Calculated properties

Sr2CaSSe2 (space group C2/c) was studied in r2SCAN meta-GGA (remark: doubtful), where its electron effective mass equals 0.41 m_0. Within DFT (PBEsol), FeCo2Sb (space group I4/mmm) (-1.5% biaxial strain in the (001) plane) is found to have an ε_zz (z normal to the (001) plane) of 1.995 %.